Simulation summary

compound, system, method, remark, ¹⁷O C_Q [MHz]
InGaZnO₄ quenched into the amorphous state at 270 K ps⁻¹, "O atom (bonded to 1 In, 1 Ga and 1 Zn; 3.18 Å from the defect) at interstitial H (charge +1; as a hydroxyl; nearest metals Zn at 2.5 Å, Ga at 2.6 Å, In at 2.6 Å, Zn at 2.9 Å and In at 3.1 Å)", HSE06 on r²SCAN geometries, such values missed their lab check; a learned potential made the glass, 5.41